First-principles data

| crystal | space group | case | method | remark | ⁹¹Zr isotropic hyperfine coupling constant [MHz] |
|---|---|---|---|---|---|
| ordered Hf0.5Zr0.5O2 | Pc | nearest-neighbor Si(Hf)–Si(Hf) pair, polar orthorhombic phase, Hf and Zr in alternate (001) planes, charge +1, spin 1/2, about C1 symmetry, nucleus: Zr with 7 O at 2.05 to 2.66 Å, 2.66 Å from the atom with the most spin | HSE06 | a lower, rearranged state exists; the isotropic part is numerically unsure by about 3 MHz; the isotropic part lacks core polarization | 2.79 |
| baddeleyite (ZrO2) | - | nearest-neighbor N(O)–Sc(Zr) pair, charge -1, spin 1/2, on the O site with 4 Zr at a mean 2.21 Å, about C1 symmetry, nucleus: Zr with 6 O at 2.09 to 2.25 Å and 1 N at 2.21 Å, 2.21 Å from the atom with the most spin | r2SCAN on HSE06 geometries | this charge is never the stable one; the isotropic part is numerically unsure by about 3 MHz; the isotropic part lacks core polarization; in a test radical the isotropic part was over 25% off the all-electron value | 11.6 |